Computed values

Sc3ZnC (Imma) by DFT-r2SCAN → DOS at the Fermi level 0.85 per eV per atom
CsCrTe2 (R3m) by r2SCAN+rVV10 → average volume per atom 32 Å³ per atom
Tl3Mn2CrF9 (C2/m) by r2SCAN+U → E_form -2.5 eV atom⁻¹
Li2GaBS4 (I-4) by r2SCAN + spin-orbit coupling → magnitude of the valence-band spin splitting 0.00 meV, spin-splitting parameter α of the valence band 0.05 eV Å, spin-orbit-induced spin splitting in the conduction band 0.00 meV
trigonal HfRh₃Zn₂ (P3̄m1) by DFT-r2SCAN → Bader volume averaged over Hf sites 11.9 Å3, Bader volume averaged over Rh sites 17.5 Å3, Bader volume averaged over Zn sites 11.3 Å3
Hf4AuAlC2 (P-6m2) by DFT-r2SCAN → Al-site V_zz -5.23 ×10²¹ V/m², Al-site field-gradient asymmetry parameter 0.00, absolute value of the nuclear quadrupole coupling constant of aluminum 18.5 MHz, highest Al NQR frequency 5.56 MHz, C-site V_zz 0.24 ×10²¹ V/m², C-site field-gradient asymmetry parameter 0.00
monoclinic C₇H₇CuNO₆ (C2/c) by r2SCAN+rVV10 → net spin moment 0.0 Bohr magnetons per atom
ZrGe2O6 (C2/c) by DFT-r2SCAN → bulk modulus B 86 GPa
Zn2MnTaO6 (P1) by r2SCAN+U → modulus of rigidity (G) 77.5 GPa, modulus of elasticity in tension 203 GPa, Poisson's coefficient ν 0.31, theoretical density 7.15 g/cm3, inverse volume compressibility 171 GPa, elastic anisotropy (universal index) 0.31
SmScSe3 (Cmcm) by DFT-r2SCAN → density of states effective mass for electrons 0.63 m_e, effective density of states in the conduction band at 300 K 1.3e+19 cm⁻³, energy separation to the next conduction band 0.59 eV, valence-band hole effective mass 0.53 m_e, m*_DOS,h 0.59 m_e, N_v at 300 K 1.2e+19 cm⁻³
tetragonal Pd₅SeZn (P4/mmm) by DFT-r2SCAN → ε_1 at 633 nm -9.8, imaginary part of the dielectric constant at a wavelength of 633 nm 22
monoclinic Co₃CuLiO₈ (C2/m) by r2SCAN+U → magnetisation μ_0M 0.088 T, spin polarization at the Fermi level -100 %